At the r²SCAN+rVV10 level, the etch step *Zr + *OH + HF(g) + H2O(g) → *Zr-F + H2O(g) + H2O(g) (HF turning OH into H2O, with H2O as the proton's relay) on hydroxylated (001) surface of monoclinic ZrO$_2$, with bridging OH at 7.5 nm⁻² (lateral cell size: 1.07 nm²) (remark: not checked against measurements; a better way to the gas may need less) shows a product desorption energy (total for both gas molecules) of 1.49 eV. According to one-shot HSE06 on r²SCAN+rVV10 orbitals and geometries, an isolated slab with 6 metal-atom layers built from bulk ferroelectric Pca21 HfO$_2$ in the (001) orientation (polar direction [001], H$_2$O taken up on top and bottom (2 each per 26 Å² cell), faces identified by the polarization of the freshly cut slab) (remark: not checked against measurements; the lowest empty level may be a vacuum state; the film left that phase as it relaxed, and what it became depends on the search; sensitive to the arrangement of H; the k-mesh can miss a band edge) has a depth of the conduction band minimum below the vacuum level of the positive polar face of 0.63 eV, an electron affinity (negative polarization face) of 1.08 eV and a theoretical E$_{gap}$ (counting any surface states) of 5.00 eV. According to HSE06-D3(BJ)//r²SCAN+rVV10 with a ωB97M-V cluster correction, the etch step (*N)2(*NH)SiF + HF(g) + H2O(g) → (*N)2SiF2···*NH2 + H2O(g) (HF adding across the Si-N back bond (to *NH), with H2O as the proton's relay; biaxially strained by -4%) on β-Si$_3$N$_4$(0001) slab capped with 6.0 NH$_2$/nm² and 6.0 NH/nm² (lateral cell size: 1.38 nm²) (remark: not checked against measurements) has a total binding energy of the two coadsorbed reactants relative to the free molecules and surface (negative if bound) of -1.36 eV. At the PBEsol ΔSCF on HSE06 geometries level, an In atom (bonded to 4 O at 2.12 to 2.18 Å and 1 N at 2.14 Å; bonded to the added N; 0.9 Å into the amorphous InGaZnO4 from the interface) at an O vacancy with added NH (charge 0; 1.6 Å into the amorphous InGaZnO4 from the interface) in a stack of a-SiO$_2$-coated a-InGaZnO$_4$ (remark: atoms' shifts narrowly missed their lab check; one small model of the interface) shows a defect-induced shift in the In 3d binding energy of the same atom of -0.13 eV, an initial-state In 3d binding energy shift relative to the same atom in the defect-free structure of -0.08 eV and a final-state term of ΔE$_B$(In 3d) relative to the same atom in the defect-free model of -0.05 eV. According to RPBE//rev-vdW-DF2, the reaction RhCl(CO)$_2$* + Al* → Rh(CO)$_2$* + AlCl* on Rh(211) precovered with 5.6 Al per nm² (periodic surface cell of 1.07 square nanometres) (remark: a ligand is bound by another atom than usual; an adsorbed state may be short-lived; it may split as it lands) has an E$_{act}$ vs. separately adsorbed reactants of 0.20 eV. According to r²SCAN-D4/SMD//B3LYP-D4, SiF$_3$–OSiH$_3$ + H2O (aqueous Si–O cleavage assisted by H$_2$SO$_4$, SiO$_2$ cluster model) (reactants plus 3 explicit H2O, preformed etchant complex conc. 1 M, associative mechanism) (remark: this method missed its lab check) has a relative Gibbs energy of the post-reaction complex (25 °C, separated reactants as zero) of 27.9 kJ mol⁻¹. At the PBEsol (partly with r²SCAN force constants) + T-matrix and Boltzmann transport level, Sb on Zn's site in ZnInGaO4 (R3m) (ordered model, charge +2, 1 unpaired electron, no free-carrier scattering, 1e20 defects/cm³, averaged over directions) (remark: the same calculation in r2SCAN missed its lab check on dopants that give free carriers; the defect's scattering is probably a little low; leaves out scattering by the defect's spin or reorientation; the real, disordered material conducts heat much less well) shows a phonon thermal conductivity at 300 K with mean free paths limited to 20 nm by boundary scattering of 4.37 W m-1 K-1, a phonon thermal conductivity at 300 K with mean free paths limited to 100 nm by boundary scattering of 6.77 W m-1 K-1 and a phonon thermal conductivity at 300 K with mean free paths limited to 1000 nm by boundary scattering of 10.5 W m-1 K-1. At the rev-vdW-DF2 level, the band of the Si-O stretch of O bonded to Hf and Si (mixed with the Hf-O stretch of O bonded to Hf and Si; one mode per cell) at the reacting site before the step Hf-O-H* + InMe3 → Hf-O-InMe2* + CH4 (earlier: HfCl4 binds at O-H and loses Cl as HCl, then H2O replaces the grafted group's Cl with OH, releasing HCl (three times)) on hydroxylated (101) face of α-cristobalite SiO$_2$ with 4.9 OH nm⁻² present as single silanols (slab model with a cell area of 1.6 nm²) (remark: such values missed their lab check in r2SCAN+rVV10) shows a harm. freq. of 1020 cm⁻¹.